First-principles data

tetragonal Ag2BeSiSe4 [I-4] | PET-OMat-S (machine-learned potential) | formation energy per atom: -0.40 eV/atom
orthorhombic AgCs2Cl [Cmcm] | PBEsol | formation energy per atom: -0.94 eV/atom
Mo3Ag [P2/m] | HSE06 | formation energy per atom: 0.46 eV/atom
Fr2LuAgI3Br3 [Fmm2] | PBEsol | formation energy per atom: -1.51 eV/atom